Simulation summary

Q: What does DFT-LDA give for Br5CsRb3Tl (P1, #1) (remark: doubtful: it includes the strain energy of another functional's geometry)?
A: The enthalpy of mixing ΔH_mix from the I4 end members Cs4TlBr5 and Rb4TlBr5 is 4.345 meV atom⁻¹.